Simulation summary

La₄GeBiTe₂ in P2/m by r2SCAN+rVV10 => shortest La–Ge distance 3.10 angstrom, shortest La–Bi distance 3.22 angstrom, shortest La–Te distance 3.25 angstrom